DFT results

formula; symmetry; functional; result
HgV2Te4; C2/m; r2SCAN+rVV10; "number of electrons in occupied 5d states per Hg atom 10; occupied Hg 5d band center relative to the Fermi level -6.73 eV; number of electrons in occupied 3d states per V atom 3.9; occupied V 3d band center relative to the Fermi level -1.46 eV; number of electrons in occupied 5s states per Te atom 1.9; occupied Te 5s band center relative to the Fermi level -11.16 eV"
monoclinic ordered Ba₃SiI₁.₅Br₀.₅; C2/m, no. 12; r2SCAN+rVV10; "number of electrons in occupied 5p states per Ba atom 6.0; occupied Ba 5p band center relative to the Fermi level -14.10 eV; number of electrons in occupied 3p states per Si atom 4.4; occupied Si 3p band center relative to the Fermi level -0.49 eV; number of electrons in occupied 5p states per I atom 5.7; occupied I 5p band center relative to the Fermi level -4.74 eV"
Sr3La3MgTe8; R-3m; r2SCAN+rVV10; "number of electrons in occupied 5d states per La atom 1.9; number of electrons in occupied 4f states per La atom 0.2; occupied La 4f band center relative to the Fermi level -2.68 eV; number of electrons in occupied 5s states per Te atom 1.7; occupied Te 5s band center relative to the Fermi level -11.61 eV; number of electrons in occupied 5p states per Te atom 4.9"
orthorhombic CuZnGa; Pnma, no. 62; r2SCAN; "number of electrons in occupied 4p states per Ga atom 2.9; occupied Ga 4p band center relative to the Fermi level -3.35 eV"
SmSI; R-3m; r2SCAN+rVV10; "number of electrons in occupied 5d states per Sm atom 1.8; number of electrons in occupied 3p states per S atom 4.7; sulfur 3p band centre (filled states only, valence band top at zero) -2.05 eV; number of electrons in occupied 5p states per I atom 5.3; iodine 5p band centre (filled states only, valence band top at zero) -1.66 eV"
orthorhombic Au₄In₂SnSb; Fmmm, no. 69; r2SCAN; "number of electrons in occupied 5d states per Au atom 9.6; occupied Au 5d band center relative to the Fermi level -4.78 eV; number of electrons in occupied 5s states per In atom 1.5; occupied In 5s band center relative to the Fermi level -5.05 eV; number of electrons in occupied 5p states per In atom 1.8; occupied In 5p band center relative to the Fermi level -3.75 eV"
trigonal KPu₂Cl₆; P3̄1m, no. 162; r2SCAN+U; "number of electrons in occupied 3p states per K atom 5.9; potassium 3p band centre (filled states only, valence band top at zero) -15.18 eV; number of electrons in occupied 6d states per Pu atom 1.1; plutonium 6d band centre (filled states only, valence band top at zero) -5.54 eV; number of electrons in occupied 5f states per Pu atom 5.6; plutonium 5f band centre (filled states only, valence band top at zero) -1.36 eV"
TiMoRh6; P4/mmm; r2SCAN; "number of electrons in occupied 3d states per Ti atom 2.7; occupied Ti 3d band center relative to the Fermi level -2.59 eV; number of electrons in occupied 4d states per Mo atom 5.0; occupied Mo 4d band center relative to the Fermi level -3.39 eV; number of electrons in occupied 4d states per Rh atom 8.2; occupied Rh 4d band center relative to the Fermi level -3.13 eV"
orthorhombic Ca₃AgGa₂; Cmmm, no. 65; r2SCAN; "number of electrons in occupied 4d states per Ag atom 9.9; occupied Ag 4d band center relative to the Fermi level -4.93 eV; number of electrons in occupied 4s states per Ga atom 1.6; occupied Ga 4s band center relative to the Fermi level -5.82 eV; number of electrons in occupied 4p states per Ga atom 2.9; occupied Ga 4p band center relative to the Fermi level -1.43 eV"
rhombohedral RbIn₂NpI₆; R3, no. 146; r2SCAN+U; "number of electrons in occupied 4p states per Rb atom 6.0; rubidium 4p band centre (filled states only, valence band top at zero) -11.01 eV; number of electrons in occupied 5s states per In atom 2.0; indium 5s band centre (filled states only, valence band top at zero) -2.92 eV; number of electrons in occupied 5p states per In atom 0.9; number of electrons in occupied 6d states per Np atom 1.8"
monoclinic Pd₄Pt₂Bi; C2/m, no. 12; r2SCAN; "number of electrons in occupied 4d states per Pd atom 9.3; occupied Pd 4d band center relative to the Fermi level -2.70 eV; number of electrons in occupied 5d states per Pt atom 9.0; occupied Pt 5d band center relative to the Fermi level -2.90 eV; number of electrons in occupied 6s states per Bi atom 1.7; occupied Bi 6s band center relative to the Fermi level -11.61 eV"
Y4GeSi3; Pmm2; r2SCAN; "number of electrons in occupied 4d states per Y atom 2.2; occupied Y 4d band center relative to the Fermi level -2.13 eV; number of electrons in occupied 4s states per Ge atom 1.3; occupied Ge 4s band center relative to the Fermi level -9.02 eV; number of electrons in occupied 4p states per Ge atom 3.0; occupied Ge 4p band center relative to the Fermi level -3.01 eV"
orthorhombic AuIn; Cmcm, no. 63; r2SCAN; "number of electrons in occupied 5d states per Au atom 9.6; occupied Au 5d band center relative to the Fermi level -4.91 eV; number of electrons in occupied 5s states per In atom 1.4; occupied In 5s band center relative to the Fermi level -5.17 eV; number of electrons in occupied 5p states per In atom 2.0; occupied In 5p band center relative to the Fermi level -3.89 eV"
K4MnSc3Te8; R-3m; r2SCAN+rVV10; "number of electrons in occupied 3p states per K atom 6.0; occupied K 3p band center relative to the Fermi level -14.23 eV; number of electrons in occupied 3d states per Mn atom 5.4; occupied Mn 3d band center relative to the Fermi level -3.39 eV; number of electrons in occupied 3d states per Sc atom 1.6; number of electrons in occupied 5s states per Te atom 1.8"
orthorhombic Cu₄Au₄Zn₃; Immm, no. 71; r2SCAN; "number of electrons in occupied 3d states per Cu atom 9.8; occupied Cu 3d band center relative to the Fermi level -2.81 eV; number of electrons in occupied 5d states per Au atom 9.8; occupied Au 5d band center relative to the Fermi level -5.06 eV; number of electrons in occupied 3d states per Zn atom 10; occupied Zn 3d band center relative to the Fermi level -7.82 eV"
monoclinic LiHgGaCl₄; C2/m, no. 12; r2SCAN+rVV10; "number of electrons in occupied 5d states per Hg atom 10; mercury 5d band centre (filled states only, valence band top at zero) -4.17 eV; number of electrons in occupied 4s states per Ga atom 0.8; gallium 4s band centre (filled states only, valence band top at zero) -9.61 eV; number of electrons in occupied 4p states per Ga atom 1.5; number of electrons in occupied 3p states per Cl atom 5.5"